Calculated properties

The reaction [C2H5O]* + Hf(MeCp)2Me(OMe) → Me* + [C2H5O]Hf(MeCp)2(OMe) (Hf(MeCp)2Me(OMe) = methoxo(methyl)bis(methylcyclopentadienyl)hafnium) at a full inhibitor layer of ethanol (bound by EtOH → C2H5O* + ½ H2; 5.7 per nm²), less one molecule per cell, on clean (0001) facet of Ru (1.57 nm² cell, gas at 10 Pa) was studied in transition-state theory on rev-vdW-DF2//r2SCAN+rVV10 (remark: not checked against measurements; an unconfirmed saddle; the separated products may be too high; with estimated vibrations), where its log10 of the net rate per site in s⁻¹ at 150 °C, for this reaction in the absence of competing ones equals -15.6, its log10 of the net rate per site in s⁻¹ at 250 °C, for this reaction in the absence of competing ones equals -13.5 and its log10 of the net rate per site in s⁻¹ at 350 °C, for this reaction in the absence of competing ones equals -12.0.
The reaction C5H13O2Si* + H* → C3H8 + C2H6O2Si* at a full inhibitor layer of trimethoxy(propyl)silane (bound by Si(nPr)(OMe)3 + H* → SiC5H13O2* + CH4O; 2.5 per nm²) on non-crystalline HfO2 with 6.7 surface OH groups per square nanometer (1.19 nm² cell) was studied in transition-state theory on r2SCAN+rVV10 (remark: this method missed its lab check on layers' densities and losses; one patch of a glass that a learned potential made; the loss may only thin the layer; with estimated vibrations), where its log10 of the net rate per site in s⁻¹ at 150 °C, for this reaction in the absence of competing ones equals -12.2, its log10 of the net rate per site in s⁻¹ at 250 °C, for this reaction in the absence of competing ones equals -7.1, its log10 of the net rate per site in s⁻¹ at 350 °C, for this reaction in the absence of competing ones equals -3.7 and its log10 of the net rate per site in s⁻¹ at 450 °C, for this reaction in the absence of competing ones equals -1.2.
The reaction OH* + PhSH → SPh* + H2O (PhSH = benzenethiol) on methylated amorphous SiO2 (a model of SiOCH), with 2.8 Si-CH3 and 1.4 OH per nm² (1.45 nm² cell, gas at 10 Pa) was studied in transition-state theory on HSE06-D3(BJ)//r2SCAN+rVV10 (remark: r2SCAN+rVV10 missed its lab check on sticking probabilities; one patch of a glass that a learned potential made; the slab may have a lower form), where its log10 of the net rate per site in s⁻¹ at 150 °C, for this reaction in the absence of competing ones equals -12.6, its log10 of the net rate per site in s⁻¹ at 250 °C, for this reaction in the absence of competing ones equals -10.4, its log10 of the net rate per site in s⁻¹ at 350 °C, for this reaction in the absence of competing ones equals -8.9 and its log10 of the net rate per site in s⁻¹ at 450 °C, for this reaction in the absence of competing ones equals -7.8.
Within transition-state theory on optB88-vdW//r2SCAN+rVV10, the reaction Mo(CO)6 → Mo(CO)5* + CO* at a full inhibitor layer of ethanethiol (bound by EtSH → C2H5S* + ½ H2; 6.1 per nm²), less one molecule per cell, on bare W(110) (1.48 nm² cell, gas at 10 Pa) (remark: not checked against measurements; from a constrained structure, not a true saddle; other bonds change too; the inhibitors move aside, over an unknown barrier; the top may be a constrained point on the way into the layer; with estimated vibrations) is found to have a log10 of the net rate per site in s⁻¹ at 150 °C, for this reaction in the absence of competing ones of -0.1, a log10 of the net rate per site in s⁻¹ at 250 °C, for this reaction in the absence of competing ones of -0.8 and a log10 of the net rate per site in s⁻¹ at 350 °C, for this reaction in the absence of competing ones of -3.0.